## amorphous InGaZnO4, Ga atom (bonded to 4 O; 3.42 Å from the defect) at an O vacancy (charge +2; the missing O was bonded to 3 In and 1 Ga; nearest metals In at 2.2 Å, Ga at 2.4 Å, In at 2.4 Å, In at 2.6 Å and Ga at 3.4 Å)
r2SCAN results
remark: not checked against measurements; a learned potential made the glass; without the cell's charged background, about 0.2 eV higher per unit of positive charge; with the core hole its sign may differ
ΔEB(Ga 1s, initial state) with respect to the pristine-film Ga average: -0.18 eV
change in the atom's initial-state Ga 1s binding energy on introducing the defect: -0.27 eV